When the band of the Si-O stretch of OH bonded to Si (the lower in wavenumber of 2 such; 2 modes per cell) at the reacting site after the step O-Ru(C5H5)* + HCOOH → O-Ru(O2CH)* + CpH (earlier: RuCp2 binds at O-H and loses Cp as CpH) on Q³ α-cristobalite SiO2(101) surface (4.9 SiOH nm⁻²) (A_cell = 1.6 nm²) is calculated with r2SCAN+rVV10 (remark: not checked against measurements; the product may have lower forms), the IR intensity per cell with the field normal to the surface is 44 km/mol.
We ran rev-vdW-DF2 on the band of the symmetric N-H stretch of weakly hydrogen-bonded NH2 bonded to Si (one mode per cell) at the reacting site before the step N-H* + HfCl4 → N-HfCl3* + HCl on amorphous Si3N4 with 4.3 NH2 and 4.3 NH per nm² (1.2 nm² cell) (remark: not checked against measurements; one small patch, and a learned potential made the glass) and found that its IR intensity per cell with the field normal to the surface is 3.0 km/mol.